{"formula": "hydroxylated α-cristobalite SiO₂(101) (single silanols, 4.9 OH/nm²)", "case": "band of the symmetric C-H stretch of CH3 bonded to O (one mode per cell) at the reacting site after the step O-H* + Hf(MeCp)2Me(OMe) → O-Hf(MeCp)Me(OMe)* + MeCpH, 1.6 nm² per periodic cell", "xc": "GGA-PBEsol", "remark": "such values missed their lab check in r2SCAN+rVV10; the product may have lower forms", "harmonic wavenumber [cm-1]": 2915}